{"formula": "Ba₂VO₄", "sg": "No. 139", "case": "+2% biaxial strain in the (100) plane", "xc": "DFT-PBEsol", "remark": "without LO-TO splitting", "maximum zone-center phonon frequency (no LO-TO splitting) [cm⁻¹]": 489}